Benchmark for Th2In (I4/mcm)

Lattice constant a. Calculations give 7.84 Å with r2SCAN. Experiment gives 7.787 Å (CuAl2 type).

Lattice constant c. Calculations give 6.002 Å with r2SCAN. In the lab it is 6.113 Å (CuAl2 type).